Simulation summary

Compound & Symmetry & Method & Computed energy band gap [eV] \\
\hline
orthorhombic Ag5Al7 & Amm2 & DFT (LDA) & 0.00 \\